First-principles data

r²SCAN predicts that monoclinic Ag₂PbS₃ [Cc] has a calculated density of 5.667 g/cm3, an average nearest-neighbor distance of 2.516 Å, a lattice constant a of 7.190 Å, a b-axis lattice constant of 12.46 Å, a lattice parameter c of 7.217 Å and a lattice parameter β (conventional cell) of 109.8 degrees.

r²SCAN predicts that tetragonal CaCrRh₂ [P4/mmm] has a calculated density of 7.522 g/cm3, an average nearest-neighbor distance of 2.697 Å, a lattice constant a of 3.024 Å, a lattice parameter c of 7.192 Å and an average Ca-site bond length (14 nearest neighbors) of 3.106 Å.

GGA-PBEsol gives tetragonal RhCo₃Ag₃Au [P-4m2] a calculated density of 11.83 g/cm3, an average nearest-neighbor distance of 2.689 Å, a lattice constant a of 3.841 Å, a lattice parameter c of 7.613 Å and an average Au-site bond length (12 nearest neighbors) of 2.693 Å.

GGA-PBEsol gives tetragonal ordered PbTe₀.₅Se₀.₅ [P4mm] a calculated density of 8.731 g/cm3, an average nearest-neighbor distance of 3.058 Å, a lattice constant a of 5.421 Å, a lattice parameter c of 4.019 Å and a mean radius of the first coordination shell around the lead site of 3.381 Å.

r²SCAN gives LaPtGeN [P4/nmm] a calculated density of 9.917 g/cm3, an average nearest-neighbor distance of 2.150 Å, a lattice constant a of 4.004 Å, a lattice parameter c of 8.788 Å and an average Pt-site bond length (4 nearest neighbors) of 2.485 Å.

r²SCAN gives orthorhombic Ni₁₀Au₂In₃Bi [Pmmm] a calculated density of 11.48 g/cm3, an average nearest-neighbor distance of 2.652 Å, a lattice constant a of 5.487 Å, a b-axis lattice constant of 5.593 Å, a lattice parameter c of 7.235 Å and an average Ni-site bond length (12 nearest neighbors) of 2.701 Å.

r²SCAN gives tetragonal La₂GaTe [P4/mmm] a calculated density of 5.991 g/cm3, an average nearest-neighbor distance of 3.201 Å, a lattice constant a of 4.535 Å, a lattice parameter c of 6.403 Å and a smallest separation between any gallium atom and another atom of 3.201 Å.

r²SCAN predicts that trigonal HgCuSSe [P3m1] has a calculated density of 6.806 g/cm3, an average nearest-neighbor distance of 2.395 Å, a lattice constant a of 3.980 Å, a lattice parameter c of 13.34 Å and an average Cu-site bond length (4 nearest neighbors) of 2.377 Å.